the CO/Mo(321) adsorption system was studied in optB88-vdW//rev-vdW-DF2 (remark: the same calculation in rev-vdW-DF2 missed its lab check), where its adsorption energy E$_{ads}$ (negative = bound) equals -2.12 eV and its energy of formation from CH$_4$(g), H$_2$O(g) and H$_2$(g) equals 0.51 eV.
The reaction Ru(EtCp)(NC4H4) → C11H12NRu* + H* (by C-H scission; Ru(EtCp)(NC4H4) = (ethylcyclopentadienyl)(pyrrolyl)ruthenium) on Ru(0001) (clean surface) (10 Pa gas pressure, 1.01 nm² cell) was studied in transition-state theory on rev-vdW-DF2//r2SCAN+rVV10 (remark: this method missed its lab check on sticking probabilities; assumes that the H is carried off; crowded by its periodic images; the adsorbed molecule has a nearly broken bond; with estimated vibrations), where its base-10 logarithm of the per-site net rate in s⁻¹ at 150 °C, assuming no competing reactions equals 4.1, its base-10 logarithm of the per-site net rate in s⁻¹ at 250 °C, assuming no competing reactions equals 4.2, its base-10 logarithm of the per-site net rate in s⁻¹ at 350 °C, assuming no competing reactions equals 4.1 and its base-10 logarithm of the per-site net rate in s⁻¹ at 450 °C, assuming no competing reactions equals 4.1.
a slab model of the orthorhombic Pca21 Hf$_{0.5}$Zr$_{0.5}$O$_2$ (101) surface (free-standing, 4 cation layers) (P ∥ c, alternating Hf/Zr planes, unpassivated) was studied in one-shot HSE06 on r2SCAN+rVV10 orbitals and geometries (remark: not checked against measurements), where its bulk energy difference ΔE, parent phase minus monoclinic (P21/c) phase equals 66.1 meV per cation.
adsorbed CH$_3$OH on Si-terminated tetragonal WSi$_2$(112) was studied in detailed balance with unit sticking on optB88-vdW//rev-vdW-DF2 (remark: the same calculation in rev-vdW-DF2 missed its lab check on binding energies), where its log10 k$_{des}$(200 °C) in s⁻¹ equals 9.3, its log10 k$_{des}$(300 °C) in s⁻¹ equals 10.4 and its log10 k$_{des}$(400 °C) in s⁻¹ equals 11.2.
The reaction SiH2Cl* → SiH2* + Cl* (further dissociation; following SiH2Cl2 → SiH2Cl* + Cl*; the grafted Si is bonded to three Cu of the surface) on clean copper (111) surface (lateral cell area of 0.88 nm²) was studied in r2SCAN+rVV10, where its Bader charge of the reacting Cu atom at the transition state equals 0.14 e, its Bader charge of the reacting Si atom at the transition state equals 1.56 e and its Bader charge of the reacting Cl atom at the transition state equals -0.57 e.
The reaction Si-CH3 + H2O → Si-OH + CH4 of one molecule with one Si-CH3 bond in porous organosilicate glass (SiCOH) with a CH3:Si ratio of 2:3 (Si$_{27}$C$_{18}$O$_{45}$H$_{54}$ model) (single site chosen for a low-energy transition state: bond length 1.83 Å, Si under attack with 3 O and 1 C neighbors, departing C with 3 H and 1 Si neighbors and angles to the bond of 110°, 110° and 112°) was studied in r2SCAN+rVV10 (remark: barely checked against measurements; the glass is a bond-switching model; probably about 0.2 eV too low, to judge by coupled cluster on molecules), where its E$_{TS}$ (vs. free gas + empty glass) equals 1.60 eV and its E$_{TS}$ − E(lowest state of the molecule beside the bond) equals 1.97 eV.
Within ωB97M-V//ωB97X-D3(BJ), gaseous NiOI (name: iodooxonickel) (remark: the doublet is spin-contaminated, so the true gap may differ much) is found to have a ΔE$_{el}$(quartet → doublet) of 0.21 eV.
Within r²SCAN, mode I cleavage on (111) in zinc sulfide (F$\bar{4}$3m, no. 216) (split across an interplanar gap of 2.34 Å, exposing zinc on one face and sulfur on the opposite face) (remark: may depend on the slab's thickness) is found to have a largest local moment μ$_{max}$ in the unrelaxed, widely separated halves of 0.08 μ_B.